Calculated properties

VO2 in I4/m, tetragonal, at 10 GPa by HSE03 => total magnetic moment per atom 0.3 μB per atom
Ni2FeCo in P4mm, tetragonal, +1% uniaxial deformation along [001] by PBE => total magnetic moment per atom 1.4 μB per atom